Simulation summary

DFT-r2SCAN gives Be on Ga's site next to Si on Ga's site in zinc-blende GaAs (F-43m) (charge 0) a net atomic charge from Bader analysis for one As atom 1.3 Å from the center of the defect of -0.94 e, an As Bader charge averaged over 2 atoms located 3.0 Å from the center of the defect of -0.91 e, an As Bader charge averaged over 2 atoms located 3.1 Å from the center of the defect of -0.75 e, a Ga Bader charge averaged over 4 atoms located 3.4 Å from the center of the defect of 0.66 e, a net atomic charge from Bader analysis for one As atom 4.1 Å from the center of the defect of -0.91 e and a net atomic charge from Bader analysis for one As atom 4.2 Å from the center of the defect of -0.74 e.